DFT results

According to DFT-r2SCAN, CuPt6W (P4/mmm, No. 123) has a volume of 14.8 Å³ per atom. According to DFT-r2SCAN, MnUB4 (Pbam, No. 55) has a volume of 9.7 Å³ per atom.